At the r2SCAN+rVV10 level, amorphous Al<sub>24.4</sub>B<sub>15.6</sub>O<sub>60</sub> (remark: a learned potential made the glass) shows a density of 2.67 g/cm³.
According to r2SCAN+rVV10, amorphous Hf31Y29Zr26Al14 oxide (remark: a learned potential made the glass; this method failed its lab check; its conductivities tend to be low) has a Allen-Feldman thermal conductivity (600 K) of 1.03 W/(m K).
At the r2SCAN+rVV10 level, amorphous Hf<sub>14.4</sub>Ti<sub>8.2</sub>Si<sub>6.5</sub>Al<sub>5.1</sub>O<sub>65.8</sub> (remark: a learned potential made the glass; this method failed its lab check; its conductivities tend to be low) shows a Allen-Feldman thermal conductivity (100 K) of 0.368 W/(m K), a Allen-Feldman thermal conductivity (150 K) of 0.525 W/(m K), a Allen-Feldman thermal conductivity (200 K) of 0.646 W/(m K), a Allen-Feldman thermal conductivity (250 K) of 0.736 W/(m K), a Allen-Feldman thermal conductivity (400 K) of 0.891 W/(m K) and a Allen-Feldman thermal conductivity (500 K) of 0.942 W/(m K).
At the r2SCAN+rVV10 level, amorphous silver-antimony-selenium (5 at.% Ag, 45 at.% Sb and 50 at.% Se) (remark: a learned potential made the glass) shows a harmonic heat capacity (100 K) of 0.196 J/(g K), a harmonic heat capacity (150 K) of 0.222 J/(g K), a harmonic heat capacity (200 K) of 0.234 J/(g K), a harmonic heat capacity (250 K) of 0.239 J/(g K), a harmonic heat capacity (300 K) of 0.242 J/(g K) and a harmonic heat capacity (400 K) of 0.246 J/(g K).
According to r2SCAN+rVV10, amorphous Si<sub>18.9</sub>K<sub>11.3</sub>P<sub>7.5</sub>O<sub>62.3</sub> (remark: a learned potential made the glass) has a Cahill-Pohl minimum thermal conductivity at 300 K of 0.77 W/(m K), a Cahill-Pohl minimum thermal conductivity at high temperature of 0.83 W/(m K), a longitudinal speed of sound of 4.32 km/s and a transverse speed of sound of 2.48 km/s.
According to r2SCAN meta-GGA, amorphous Ti<sub>13.5</sub>Ga<sub>10.7</sub>Nb<sub>6.9</sub>Al<sub>3.5</sub>O<sub>65.5</sub> (remark: a learned potential made the glass) has a static dielectric constant of 19.746.
At the HSE06 hybrid DFT level, amorphous Si<sub>20.9</sub>Al<sub>12.8</sub>Ti<sub>1.8</sub>O<sub>64.5</sub> (remark: a learned potential made the glass) shows a theoretical gap with tail states of 4.861 eV.
At the HSE06 hybrid DFT level, Pb<sub>Si</sub> in amorphous SiN<sub>1.333</sub> (remark: this method missed its lab check in oxides; a learned potential made the glass; only 2 of 6 sites gave a value) shows a standard deviation over sites of the vertical level above valence band (charge +1 to 0) of 0.54 eV.
According to r2SCAN+rVV10, amorphous germanium-silicon-tellurium (19 at.% Ge, 44 at.% Si and 37 at.% Te) (remark: a learned potential made the glass; this method failed its lab check; its conductivities tend to be low) has a Allen-Feldman thermal conductivity (100 K) of 0.141 W/(m K), a Allen-Feldman thermal conductivity (150 K) of 0.154 W/(m K), a Allen-Feldman thermal conductivity (200 K) of 0.161 W/(m K), a Allen-Feldman thermal conductivity (250 K) of 0.165 W/(m K), a Allen-Feldman thermal conductivity (400 K) of 0.170 W/(m K) and a Allen-Feldman thermal conductivity (500 K) of 0.171 W/(m K).
At the r2SCAN+rVV10 level, amorphous Si<sub>30.4</sub>Zr<sub>8.6</sub>O<sub>27.5</sub>N<sub>33.6</sub> (remark: a learned potential made the glass) shows a harmonic heat capacity (500 K) of 0.782 J/(g K) and a harmonic heat capacity (600 K) of 0.832 J/(g K).
At the r2SCAN+rVV10 level, Si-Zr-O-N glass (cation ratio Si:Zr = 88:12, N/(N+O) = 0.72) (remark: a learned potential made the glass) shows a Cahill-Pohl minimum thermal conductivity at 300 K of 1.4 W/(m K), a Cahill-Pohl minimum thermal conductivity at high temperature of 1.9 W/(m K), a longitudinal speed of sound of 8.38 km/s and a transverse speed of sound of 4.75 km/s.
According to HSE06 hybrid DFT, amorphous Si81Y19 oxide (remark: a learned potential made the glass) has a theoretical gap with tail states of 5.919 eV.
According to r2SCAN+rVV10, amorphous Zn<sub>31</sub>Sn<sub>12.7</sub>O<sub>56.3</sub> (remark: a learned potential made the glass; this method failed its lab check; its conductivities tend to be low) has a Allen-Feldman thermal conductivity at 300 K of 0.815 W/(m K) and a thermal diffusivity at 300 K of 0.301 mm²/s.
According to r2SCAN+rVV10, amorphous Ge26As15Se59 (remark: a learned potential made the glass) has a harmonic heat capacity (100 K) of 0.218 J/(g K), a harmonic heat capacity (150 K) of 0.264 J/(g K), a harmonic heat capacity (200 K) of 0.287 J/(g K), a harmonic heat capacity (250 K) of 0.299 J/(g K), a harmonic heat capacity (300 K) of 0.307 J/(g K) and a harmonic heat capacity (400 K) of 0.314 J/(g K).
According to r2SCAN with HSE06's shift, amorphous Ge14Sb10As6Te70 (remark: a learned potential made the glass; this method failed a lab check: Tauc gap, between like materials) has a theoretical Tauc gap of 0.590 eV.
At the r2SCAN+rVV10 level, amorphous Al<sub>28.1</sub>Hf<sub>7.7</sub>Y<sub>2.7</sub>O<sub>61.5</sub> (remark: a learned potential made the glass) shows an electronic dielectric constant of 3.23 and a static dielectric constant of 11.9.
At the r2SCAN+rVV10 level, amorphous silicon-carbon-oxygen-hydrogen (31 at.% Si, 53 at.% C, 10 at.% O and 6 at.% H, 2.655 g/cm3) (remark: a learned potential made the glass) shows a harmonic heat capacity (100 K) of 0.183 J/(g K), a harmonic heat capacity (150 K) of 0.345 J/(g K), a harmonic heat capacity (200 K) of 0.500 J/(g K), a harmonic heat capacity (250 K) of 0.639 J/(g K), a harmonic heat capacity (300 K) of 0.758 J/(g K) and a harmonic heat capacity (400 K) of 0.945 J/(g K).
At the r2SCAN+rVV10 level, amorphous Ti<sub>30.7</sub>Hf<sub>2.7</sub>O<sub>66.7</sub> (remark: a learned potential made the glass) shows a density of 4.391 g/cm³, a Young's modulus of 118.553 GPa, a mean coordination of the cations of 5.760, a mean bond length of 1.958 Å and a formation energy of -3.317 eV/atom.
At the r2SCAN+rVV10 level, amorphous indium-germanium-phosphorus-selenium (20 at.% In, 21 at.% Ge, 12 at.% P and 47 at.% Se) (remark: a learned potential made the glass) shows a density of 4.974 g/cm³, a Young's modulus of 34.314 GPa, a mean coordination of 3.323, a mean bond length of 2.564 Å and a formation energy of -0.300 eV/atom.
At the HSE06 hybrid DFT level, S on O's site in amorphous HfO2 (remark: this method missed its lab check; a learned potential made the glass; only 2 of 6 sites gave a value) shows a standard deviation over sites of the vertical level above valence band (charge +2 to +1) of 0.30 eV.
According to r2SCAN+rVV10, amorphous Sn<sub>23.4</sub>W<sub>5.3</sub>Zn<sub>4.3</sub>O<sub>67</sub> (remark: a learned potential made the glass; this method failed its lab check; its conductivities tend to be low) has a Allen-Feldman thermal conductivity at 300 K of 0.713 W/(m K) and a thermal diffusivity at 300 K of 0.296 mm²/s.
At the r2SCAN+rVV10 level, amorphous Zn<sub>21.9</sub>Sn<sub>15.7</sub>Ga<sub>3.7</sub>O<sub>58.8</sub> (remark: a learned potential made the glass) shows a harmonic heat capacity (100 K) of 0.193 J/(g K), a harmonic heat capacity (150 K) of 0.280 J/(g K), a harmonic heat capacity (200 K) of 0.347 J/(g K), a harmonic heat capacity (250 K) of 0.396 J/(g K), a harmonic heat capacity (300 K) of 0.432 J/(g K) and a harmonic heat capacity (400 K) of 0.477 J/(g K).
According to r2SCAN+rVV10, amorphous Hf<sub>22.6</sub>La<sub>15</sub>O<sub>51.8</sub>N<sub>10.6</sub> (remark: a learned potential made the glass) has a Cahill-Pohl minimum thermal conductivity at 300 K of 0.79 W/(m K), a Cahill-Pohl minimum thermal conductivity at high temperature of 0.86 W/(m K), a longitudinal speed of sound of 4.54 km/s and a transverse speed of sound of 2.29 km/s.
According to r2SCAN meta-GGA, amorphous Hf<sub>21.7</sub>Si<sub>10</sub>Zr<sub>1.7</sub>O<sub>66.7</sub> (remark: a learned potential made the glass) has a static dielectric constant of 13.697.